Computed values

| Compound | Space group | System | Method | Remark | Result |
|---|---|---|---|---|---|
| TaN | P-62m | S migration by the interstitial mechanism, at rest S takes a site of N and pushes that atom out, in the fastest direction, along [001], under 1 bar of S2, as if the solution stayed dilute and no compound formed | r2SCAN+rVV10 + harmonic transition-state theory on rescaled r2SCAN geometries and vibrations | not checked against measurements; the small cell strains the interstitial, raising its energy; the small cell strains the saddle, raising its energy; one saddle of the network is mostly a move of host atoms, with an assumed prefactor; a lower path may have been missed | log10 of the permeability in atoms/(m s) (100 °C) -97.2; log10 of the permeability in atoms/(m s) (400 °C) -46.5; log10 of the permeability in atoms/(m s) (800 °C) -22.9 |
| clean GaN(10-10) surface | - | etch step CHF3(g) → CF2 (near the surface, with no covalent bond to it) + F (on 1 Ga) + H (on 1 N) (CHF3 breaking its C-F bond), 0.99 nm² surface cell | r2SCAN+rVV10 | other bonds change too | change in the cell's outward dipole (at the transition state, from the surface before the step) -0.15 e Å |